vdW-DF3-opt1 predicts that the neutral V_Cu defect in Cu2SiSe4 in I-42m (35-atom cell, from the pure elements) (remark: doubtful: it includes the strain energy of another functional's geometry) has a defect formation energy of 1.26 eV.
PET-OMAD-S (machine-learned potential) predicts that the neutral v_Ta defect (14-fold site) in Ta4V3 in P6/mmm (28-atom cell, V-rich) has a defect formation energy of 2.79 eV.
mBEEF gives the neutral V_O defect in Sc3O in P63/mcm (24-atom cell, O-rich) (remark: doubtful: it includes the strain energy of another functional's geometry) a defect formation energy of 6.30 eV.
r²SCAN+D3(BJ) gives the neutral H_i defect in Ti5Ru4Al in P4/mmm (40-atom cell, from the pure elements) (remark: doubtful: it includes the strain energy of another functional's geometry) a defect formation energy of 0.25 eV.
SevenNet-0 (machine-learned potential) predicts that a neutral Al interstitial in SrMgAl3 in I-4m2 (45-atom cell, from the pure elements) has a defect formation energy of 1.10 eV.
r2SCAN meta-GGA predicts that a neutral He interstitial in Sr3CaO4 in Pm-3m (32-atom cell, from the pure elements) has a defect formation energy of 1.18 eV.
HSE06 hybrid DFT predicts that the neutral V_Al defect (site 1 of 3) in Ba2Ag3Al4Sn in P-4m2 (30-atom cell, from the pure elements) (remark: doubtful: it includes the strain energy of another functional's geometry) has a defect formation energy of 0.78 eV.
r2SCAN meta-GGA gives the neutral V_O defect (next to 1 Mn and 2 Pt) in a sheet of MnPt3O8 (36-atom cell, from the pure elements) (remark: not the ground state) a defect formation energy of 2.52 eV.
r²SCAN-L predicts that the neutral V_Sc defect (site 2 of 2) in MgSc2TaN4 in P2/m (32-atom cell, from the pure elements) (remark: doubtful: it includes the strain energy of another functional's geometry) has a defect formation energy of 4.89 eV.
PET-OMat-S (machine-learned potential) predicts that the neutral V_Pt defect (site 3 of 4) in ordered TiPtGe0.75Si0.25 in R3m (36-atom cell, from the pure elements) has a defect formation energy of 3.39 eV.
DFT (PBEsol) predicts that a neutral Si interstitial in SnSi6 in C2/m (42-atom cell, Sn-rich) has a defect formation energy of 2.74 eV.
HSE06 hybrid DFT predicts that the neutral Se_Te defect (site 2 of 3) in Zn6S2SeTe3 in Cm (36-atom cell, from the pure elements) (remark: doubtful: it includes the strain energy of another functional's geometry) has a defect formation energy of -0.62 eV.
PET-OMat-S (machine-learned potential) predicts that the neutral V_Nb defect in Nb2Cr3Co in R-3m (24-atom cell, from the pure elements) has a defect formation energy of 3.52 eV.
r2SCAN meta-GGA predicts that a neutral Se vacancy (next to 3 Cr) in Cr3GaHfSe8 in R3m (26-atom cell, from the pure elements) has a defect formation energy of 2.37 eV.
DFT (PBEsol) gives a neutral O interstitial in Ba2Mg3Zn in R-3m (24-atom cell, from the pure elements) a defect formation energy of -4.55 eV.
DFT (PBEsol) predicts that a neutral Co vacancy in TiRhCo4 in F-43m (24-atom cell, from the pure elements) (remark: doubtful) has a defect formation energy of 1.32 eV.
r²SCAN-L predicts that the neutral V_Pt defect in Pt2CuAl in I4/mmm (32-atom cell, from the pure elements) (remark: doubtful: it includes the strain energy of another functional's geometry) has a defect formation energy of 1.62 eV.
r²SCAN+rVV10 gives a neutral Ca-on-La antisite in CaLa2CoBi in P4/mmm (30-atom cell, from the pure elements) a defect formation energy of 0.54 eV.
DFT (PBEsol) gives the neutral Li_Ta defect in LiBa4Ta3O12 in Im-3m (40-atom cell, from the pure elements) (remark: doubtful) a defect formation energy of 11.59 eV.
HSE06 hybrid DFT gives a neutral Al vacancy in CdAl2Te4 in P-42m (28-atom cell, from the pure elements) (remark: doubtful: it includes the strain energy of another functional's geometry) a defect formation energy of 3.25 eV.
r²SCAN-L gives the neutral V_Ti defect (site 2 of 2) in NaLaTi2O6 in R3 (40-atom cell, from the pure elements) (remark: doubtful: the cell isn't fully relaxed) a defect formation energy of 14.95 eV.
DFT (PBEsol) gives the neutral Zn_i defect in ordered ZnSe0.25Te0.75 in P3m1 (32-atom cell, from the pure elements) a defect formation energy of 1.80 eV.
MACE-MPA-0 (machine-learned potential) gives the neutral Ca_Y defect (site 1 of 2) in Ca2Y3S6 in C2/m (33-atom cell, from the pure elements) a defect formation energy of -0.22 eV.
r2SCAN meta-GGA predicts that the neutral Cu_i defect in RaGa2SiSe6 in P1 (30-atom cell, from the pure elements) has a defect formation energy of 2.19 eV.